Simulation summary

Zr diffusion via vacancies in Hf (P6_3/mmc, #194) (Hf-site substitutional–vacancy pair, vacancy also on the Hf site) was studied in r²SCAN, where its Zr magnetic moment at the saddle point equals 0 μB, its saddle-point relaxation volume equals -7.3 Å3 and its d_min(Zr-Hf) at the TS equals 3.11 Å.